DFT results

r2SCAN + SOC predicts that intermetallic LuRhSn in P-62m (relaxed using the r2SCAN functional) has a Fermi velocity averaged over the Fermi surface of 4.72 ×10⁵ m/s.